Within r²SCAN+rVV10, MnGeS$_3$ (P2$_1$, #4) is found to have a crystal density of 3.30 g/cm3, an energy relative to competing phases of 31 meV per atom and a cohesive energy E$_c$ of 4.01 eV atom⁻¹. Within r2SCAN meta-GGA, VMnIn$_2$ intermetallic (P4/mmm, #123) is found to have a crystal density of 7.52 g/cm3, an energy relative to competing phases of 108 meV per atom, a cohesive energy E$_c$ of 3.19 eV atom⁻¹ and an electronic density of states at the Fermi level N(E$_F$) of 0.36 per eV per atom. Within r²SCAN+rVV10, the ruthenium tungsten oxide RuWO$_6$ (P4/m, #83) is found to have a crystal density of 6.27 g/cm3 and a cohesive energy E$_c$ of 5.54 eV atom⁻¹. Within r2SCAN meta-GGA, the gold tantalum oxide AuTaO$_4$ (I2$_1$2$_1$2$_1$, #24) is found to have a crystal density of 9.18 g/cm3, an energy relative to competing phases of 147 meV per atom and a cohesive energy E$_c$ of 5.51 eV atom⁻¹. Mn$_4$Tl$_4$KCs$_7$Br$_8$Cl$_{16}$ (C2, #5) was studied in r²SCAN+rVV10, where its crystal density equals 4.27 g/cm3, its energy relative to competing phases equals 51 meV per atom and its cohesive energy E$_c$ equals 3.23 eV atom⁻¹. MnCoAl$_2$ intermetallic (P4/mmm, #123) was studied in r2SCAN meta-GGA, where its crystal density equals 5.59 g/cm3, its energy relative to competing phases equals 15 meV per atom and its electronic density of states at the Fermi level N(E$_F$) equals 0.34 per eV per atom. the mercury manganese fluoride HgMnF$_5$ (C2/c, #15) was studied in r²SCAN+U+rVV10, where its crystal density equals 5.99 g/cm3. Within r2SCAN meta-GGA, the thulium telluride TmTe (P6$_3$/mmc, #194) is found to have a crystal density of 8.75 g/cm3, an energy relative to competing phases of 8 meV per atom and an electronic density of states at the Fermi level N(E$_F$) of 0.61 per eV per atom.